DFT results

- CsSnS3, thin film exposing the (110) face, t ≈ 7 Å, outermost S atoms replaced with O: DFT-r2SCAN E_vac − E_CBM 2.44 eV
- LaNiCuSi2(1 0 0) [P4/nmm], slab thickness = 8.2 Å: DFT-PBEsol surface energy σ 1.63 J/m^2